Calculated properties

Compound & Symmetry & Case & Method & Result \\
\hline
Ta7Mo & Cmmm, no. 65 & - & PET-OMat-S (machine-learned potential) & lowest optical phonon frequency at Γ (imaginary shown as negative) 86.63 cm-1 \\
CsRbMg3SiAs4 & P2, no. 3 & [010]–[100] shear strain: +3% & MS0 & calculated lowest direct band-gap energy E_dir 1.685 eV \\